Calculated properties

Formula & Symmetry & System & Functional & Remark & Result \\
\hline
hexagonal HfBaSi3O9 & P-6c2 & vacancy on the O sublattice, site 6k at 0.42 0.28 0.25 & r²SCAN with HSE06 band edges & - & number of unpaired electrons in the +2 charge state 0.00; number of unpaired electrons in the 0 charge state 0.00; number of unpaired electrons in the -1 charge state 1 \\
Rb2In2(Te4O10)(TeO3)2 & P-1 & interstitial O & r²SCAN with HSE06 band edges & further charges may be stable & number of unpaired electrons in the +2 charge state 2; number of unpaired electrons in the 0 charge state 0.00; number of unpaired electrons in the -1 charge state 1; number of unpaired electrons in the -2 charge state 0.00 \\
LiPrO2 & P21/c & Fe on Li's site & r²SCAN with HSE06 band edges & further charges may be stable & number of unpaired electrons in the +3 charge state 4; number of unpaired electrons in the +2 charge state 5; number of unpaired electrons in the +1 charge state 4; number of unpaired electrons in the 0 charge state 3; number of unpaired electrons in the -1 charge state 2 \\
delafossite AgAlO2 & R-3m & Fe on Al's site & r²SCAN with HSE06 band edges & - & number of unpaired electrons in the +1 charge state 2; number of unpaired electrons in the 0 charge state 5; number of unpaired electrons in the -1 charge state 4 \\
monoclinic BaZn2P2O8 & P2_1/c & La-on-Ba substitution & r²SCAN with HSE06 band edges & further charges may be stable & number of unpaired electrons in the +1 charge state 0.00; number of unpaired electrons in the 0 charge state 1 \\
monoclinic Ta2Cu3Tl3S8 & C2 & Cu-on-Ta antisite & r²SCAN+rVV10 with HSE06 band edges & - & number of unpaired electrons in the +2 charge state 0.00; number of unpaired electrons in the 0 charge state 2; number of unpaired electrons in the -1 charge state 3; number of unpaired electrons in the -2 charge state 2; number of unpaired electrons in the -3 charge state 1; number of unpaired electrons in the -4 charge state 0.00 \\
thortveitite-type Mg2P2O7 & - & Sc-on-Mg substitution & r²SCAN with HSE06 band edges & - & number of unpaired electrons in the +1 charge state 0.00; number of unpaired electrons in the 0 charge state 1 \\
clinoenstatite (MgSiO3) & P2_1/c & vacancy on the Si sublattice, site 4e at 0.46 0.16 0.25 & r²SCAN with HSE06 band edges & further charges may be stable & number of unpaired electrons in the +2 charge state 0.00; number of unpaired electrons in the +1 charge state 1; number of unpaired electrons in the 0 charge state 0.00; number of unpaired electrons in the -3 charge state 1; number of unpaired electrons in the -4 charge state 0.00 \\
monoclinic Ge2SeS & P2_1/m & vacancy on the Ge sublattice, site 2e at 0.11 0.25 0.37 & r²SCAN+rVV10 with HSE06 band edges & - & number of unpaired electrons in the 0 charge state 0.00; number of unpaired electrons in the -1 charge state 1; number of unpaired electrons in the -2 charge state 0.00 \\
trigonal SnCu2BaS4 & P3_121 & Cu-on-Sn antisite & r²SCAN with HSE06 band edges & further charges may be stable & number of unpaired electrons in the 0 charge state 1; number of unpaired electrons in the -2 charge state 1 \\
orthorhombic Sn2MgO5 & Cmcm & native O interstitial & r²SCAN with HSE06 band edges & - & number of unpaired electrons in the +2 charge state 0.00; number of unpaired electrons in the +1 charge state 1; number of unpaired electrons in the 0 charge state 0.00; number of unpaired electrons in the -2 charge state 0.00 \\
spinel Si3N4 & - & Al-on-Si substitution, site 8a at 0.12 0.12 0.12 & r²SCAN with HSE06 band edges & - & number of unpaired electrons in the +1 charge state 0.00; number of unpaired electrons in the 0 charge state 1; number of unpaired electrons in the -1 charge state 0.00 \\